Simulation summary

SnSi3S6 in R3 was studied in r2SCAN+rVV10 (remark: doubtful: the cell and its end members may not have kept one structure), where its energy of mixing from Si2S3 and Sn2S3 in the R-3 structure equals -70.69 meV/atom.
Within LDA, SnSiS3 in R3c (remark: doubtful: it includes the strain energy of another functional's geometry) is found to have an energy of mixing from Si2S3 and Sn2S3 in the R-3 structure of -43.82 meV/atom.
Sn3SiS6 in R3 was studied in HSE06 (remark: doubtful: it includes the strain energy of another functional's geometry), where its energy of mixing from Si2S3 and Sn2S3 in the R-3 structure equals -42.83 meV/atom.